DFT results

At the HISS level, W at the Si position in 3C-carborundum [F-43m, no. 216] (M_tot = 1 μ_B at q = +1, M_tot = 2 μ_B at q = 0) (remark: such values missed their lab check) shows a 0 K emission peak width (FWHM) for capture of a VBM hole by the 0 charge state of 0.42 eV.